Calculated properties

amorphous InGaZnO4 of low density (4.75 g/cm³), O atom (bonded to 2 In and 2 Zn; 3.56 Å from the defect) at interstitial H (charge -1; as a hydroxyl; nearest metals In at 2.7 Å, In at 2.8 Å, In at 2.8 Å, Ga at 2.8 Å and Ga at 2.9 Å) by LAK on r2SCAN geometries (remark: such values missed their lab check; a learned potential made the glass; it may ionize in a larger cell; metals trap two of the electrons, and in HSE06 such forms are almost never as stable as charge +1; includes a lasting rearrangement of the glass) → NQCC C_Q for ¹⁷O -2.92 MHz